{"formula": "amorphous In-Ga-Zn-O (In:Ga:Zn = 1:3:6)", "case": "O atom (bonded to 1 In, 1 Ga and 1 Zn at 1.83 to 2.09 Å) (the higher in coupling of 2 such), sample 4, generated by quenching, no defect introduced", "xc": "LAK on r2SCAN geometries", "remark": "such values missed their lab check; a learned potential made the glass", "quadrupole coupling C_Q of ¹⁷O [MHz]": 4.98}
{"formula": "gaseous Sn(vinyl)2", "case": "name: divinyltin", "xc": "ωB97X-D3(BJ)", "zero-point energy [eV]": 2.262}
{"formula": "m-zirconium dioxide", "case": "Rh incorporated on the Zr sublattice (Rh_Zr), in the q = -1 charge state", "xc": "r2SCAN", "remark": "such values missed their lab check", "initial-state O 1s binding-energy shift from the perfect crystal (one atom 2.9 Å from the defect's centre) [eV]": -0.81, "initial-state O 1s binding-energy shift from the perfect crystal (one atom 3.4 Å from the defect's centre) [eV]": -0.14, "initial-state O 1s binding-energy shift from the perfect crystal (one atom 3.7 Å from the defect's centre) [eV]": -0.13, "initial-state O 1s binding-energy shift from the perfect crystal (one atom 5.3 Å from the defect's centre) [eV]": -0.25}
{"formula": "gas-phase dissociative ionization e⁻ + VCl3(SMe) → VCl2(SMe) + Cl⁺ + 2 e⁻", "xc": "PBE0-D3(BJ)//ωB97X-D3(BJ)", "remark": "not checked against measurements", "thermochemical threshold energy at 0 K [eV]": 16.28}
{"formula": "fluorine interstitial in low-density a-InGaZnO4 with a density of 5.53 g cm⁻³", "case": "fluoride site in the -1 state, F–cation distances 2.00 Å (Ga) and 2.20 Å (In), E_F at the CB edge, ref. ½F2", "xc": "r2SCAN", "remark": "a learned potential made the glass; not checked against measurements; one site in one model", "formation energy (charge -1) [eV]": -3.18}
{"formula": "the gas-phase reaction HfCpCl3 + SiF(OSiH3)3 → HfCpCl2F + SiCl(OSiH3)3", "case": "second reactant: a molecular model of a fluoride; surface modeled: silica", "xc": "PBE0-D3(BJ)//ωB97X-D3(BJ)", "remark": "not checked against measurements; another of the model's groups binds in the highest saddle, which may lie too low", "activation enthalpy at 298 K (from separated reactants, singlet path) [kJ/mol]": 54.6}
{"formula": "amorphous In-Ga-Zn-O (In:Ga:Zn = 2:2:1)", "case": "O atom (neighbours Zn at 1.97 Å (which has 4 O), In at 2.10 Å (5 O), In at 2.15 Å (5 O), In at 2.55 Å (6 O); 3.25 Å from the defect) at interstitial H (charge -1; as H on metal; nearest metals Ga at 1.6 Å, In at 2.7 Å, Zn at 2.8 Å, In at 3.1 Å and Ga at 3.5 Å)", "xc": "r2SCAN", "remark": "such values missed their lab check; a learned potential made the glass; usually not the lowest form at this charge; includes a lasting rearrangement of the glass", "quadrupole coupling C_Q of ¹⁷O [MHz]": 3.32, "field-gradient asymmetry η": 0.57}
{"formula": "gas-phase reaction SnMe3(NEtMe) → SnMe3 + NEtMe", "xc": "a collision-limit estimate on PBE0-D3(BJ)", "remark": "not checked against measurements", "log10 of an upper bound on the high-pressure rate constant in s⁻¹ (200 °C)": -7.8, "log10 of an upper bound on the high-pressure rate constant in s⁻¹ (300 °C)": -3.0, "log10 of an upper bound on the high-pressure rate constant in s⁻¹ (400 °C)": 0.3}
{"formula": "gas-phase dissociative electron attachment e⁻ + Si(O)MeF → Si(O)Me + F⁻", "xc": "B2GP-PLYP-D3(BJ)//ωB97X-D3(BJ)", "remark": "not checked against measurements", "thermochemical threshold energy at 0 K [eV]": 3.01}
{"formula": "amorphous Si3N4 with 4.3 NH2 and 4.3 NH per nm²", "case": "methoxytrimethylsilane adsorbed, 1.16 nm² cell", "xc": "ωB97M-V//r2SCAN+rVV10", "remark": "not checked against measurements; one patch of a glass that a learned potential made; the slab has a lower form", "molecular adsorption energy (negative if bound) [eV]": -0.80}
{"formula": "adsorbed Cr(CO)6 on a fluorinated α-Al2O3 (0001) surface carrying 15.3 bridging F atoms per nm²", "case": "undissociated, 0.73 molecules/nm²", "xc": "r2SCAN+rVV10", "deformation energy of the surface [eV]": 0.00, "deformation energy of the adsorbate [eV]": 0.00, "interaction energy of the deformed adsorbate and surface [eV]": -0.38, "nonlocal dispersion term of the adsorption energy [eV]": -0.29}
{"formula": "the gas-phase dissociative electron attachment e⁻ + CHF2CHF → CHF=CHF + F⁻", "case": "parent molecule: 1,2,2-trifluoroethyl radical", "xc": "PBE0-D3(BJ)//ωB97X-D3(BJ)", "remark": "not checked against measurements", "thermochemical threshold energy at 0 K [eV]": -0.72}
{"formula": "zinc-blende aluminium phosphide", "sg": "F-43m", "case": "Ti incorporated on the Al sublattice (Ti_Al), under the most favourable growth conditions for the dopant, Δμ_Ti = -1.31 eV and Δμ_Al = -0.16 eV relative to the elemental phases", "xc": "r2SCAN with HSE06 band edges", "remark": "the defect may not keep this charge in a larger cell; not checked against measurements", "formation energy with Fermi level at valence band top (charge -2) [eV]": 7.45}
{"formula": "the reaction Ru(C6H6)(chd)* → Ru(C6H6)* + chd* on Al-terminated RuAl(100)", "case": "chd: 1,3-cyclohexadiene", "xc": "r2SCAN+rVV10//rev-vdW-DF2", "remark": "the same calculation in rev-vdW-DF2 missed its lab check; a lower path, on which other bonds change too, may exist; a much lower path may exist; no saddle, and the path may rise further", "energy of the proposed path's top above the adsorbed reactant [eV]": 3.66, "energy of the proposed path's top relative to the gas-phase reactant [eV]": 2.98}
{"formula": "bare TiN(100)", "case": "(1-ethyl-1,4-cyclohexadiene)(ethylbenzene)ruthenium adsorbed on a full inhibitor layer of aniline (bound by aniline → C6H6N* + ½ H2; 4.5 per nm²), 1.78 nm² cell, gas at 10 Pa", "xc": "transition-state theory on rev-vdW-DF2//r2SCAN+rVV10", "remark": "not checked against measurements; its electronic state is in doubt; with estimated vibrations", "log10 of the equilibrium fractional coverage by the intact molecule, ignoring reactions (250 °C)": -11.0}
{"formula": "amorphous In-Ga-Zn-O (In:Ga:Zn = 4:2:3)", "case": "O atom (bonded to 1 In, 1 Ga and 1 Zn; 3.99 Å from the defect) at an O vacancy holding one H (charge +1; as H on metal; the missing O was bonded to 3 In and 1 Zn; nearest metals In at 1.9 Å, Zn at 2.0 Å, In at 2.5 Å, In at 3.1 Å and Zn at 3.5 Å)", "xc": "LAK on r2SCAN geometries", "remark": "such values missed their lab check; a learned potential made the glass", "quadrupole coupling C_Q of ¹⁷O [MHz]": 3.92}